{"formula": "Ag1 Ca4 Pd1", "sg": "P4/mcc, No. 124", "case": "Pd-site Pt, 1 in 4", "xc": "MS1", "density of states within about 0.4 eV of the Fermi level [states/eV per atom]": 0.627}
{"formula": "Zr3MoZn2", "sg": "Cmmm", "xc": "DFT (r2SCAN)", "density of states within about 0.4 eV of the Fermi level [states/eV per atom]": 0.769, "shear modulus (Hill average) [GPa]": 43.84, "Young's modulus (Hill average) [GPa]": 117.4, "Poisson's ratio (Hill average)": 0.338, "longitudinal speed of sound in a polycrystal [km/s]": 4.900, "transverse speed of sound in a polycrystal [km/s]": 2.422}
{"formula": "Ge2 Ir2 Th1", "sg": "P4/nmm, No. 129", "case": "neutral Ir vacancy defect (5-fold site), 40-atom cell", "xc": "hybrid DFT (HSE06)", "density of states within about 0.4 eV of the Fermi level [states/eV per atom]": 0.372}
{"formula": "Al2 La6 N1 O1", "sg": "Fm-3m, No. 225", "case": "Al-site Si, 1 in 8", "xc": "DFT (r2SCAN)", "density of states within about 0.4 eV of the Fermi level [states/eV per atom]": 0.521}
{"formula": "C5 Hf4 Zr2", "sg": "R-3m, No. 166", "case": "Hf-site vanadium (site 1 of 2), 1 in 12", "xc": "DFT-PBEsol", "density of states within about 0.4 eV of the Fermi level [states/eV per atom]": 0.427}
{"formula": "Ag2 Au2 Bi1 Sn1", "sg": "I4mm, No. 107", "case": "neutral Bi vacancy defect, 30-atom cell", "xc": "DFT (LDA)", "density of states within about 0.4 eV of the Fermi level [states/eV per atom]": 0.354}
{"formula": "PtTe2", "sg": "P-3m1", "case": "B substituting for Pt, 1 in 18", "xc": "DFT-PBEsol", "density of states within about 0.4 eV of the Fermi level [states/eV per atom]": 0.369}
{"formula": "ordered Ta0.125Nb0.875", "sg": "I4/mmm, No. 139", "case": "neutral N interstitial, 32-atom cell", "xc": "GAM", "density of states within about 0.4 eV of the Fermi level [states/eV per atom]": 1.263}
{"formula": "ZrAuCu", "sg": "P-6m2", "case": "Zn substituting for Cu, 1 in 12", "xc": "SOGGA11", "density of states within about 0.4 eV of the Fermi level [states/eV per atom]": 0.613}
{"formula": "Ti3HfCN3", "sg": "Pm-3m", "case": "neutral N vacancy, 32-atom cell", "xc": "HISS", "density of states within about 0.4 eV of the Fermi level [states/eV per atom]": 0.292}
{"formula": "cabriite (Pd2CuSn)", "case": "Pd-site Au (site 3 of 5), 12.5% Au", "xc": "DFT-PBEsol", "density of states within about 0.4 eV of the Fermi level [states/eV per atom]": 0.465}
{"formula": "Ca6YSe8", "sg": "Fm-3m", "case": "neutral Se vacancy (6-fold site), 30-atom cell", "xc": "rev-vdW-DF2", "density of states within about 0.4 eV of the Fermi level [states/eV per atom]": 0.052}